[DFT (PBE)] Al3Co [No. 123]: DOS within ~0.2 eV of EF = 0.455 states/eV per atom, average vF = 5.758 10⁵ m/s, G_Hill = 28.77 GPa, VRH Young's modulus = 79.13 GPa, stiffness matrix element C11 = 208.2 GPa, stiffness matrix element C12 = 70.32 GPa
[r2SCAN meta-GGA] AlCuTi2 [No. 156]: DOS within ~0.2 eV of EF = 0.527 states/eV per atom, average vF = 2.910 10⁵ m/s, direction-averaged Drude plasma frequency = 2.907 eV, in-plane Drude plasma frequency = 3.397 eV, intraband plasma frequency ωp (E ∥ c) = 1.506 eV, product of resistivity and electron mean free path, averaged over directions = 18.25 10⁻¹⁶ Ω m²
[r2SCAN meta-GGA] SrSi [No. 63]: DOS within ~0.2 eV of EF = 0.296 states/eV per atom, average vF = 3.669 10⁵ m/s, direction-averaged Drude plasma frequency = 2.239 eV, product of resistivity and electron mean free path, averaged over directions = 47.12 10⁻¹⁶ Ω m²
[LDA (VWN)] ZrPd2Si2 [I4/mmm], on the lattice of ZrNi2Si2: DOS within ~0.2 eV of EF = 0.507 states/eV per atom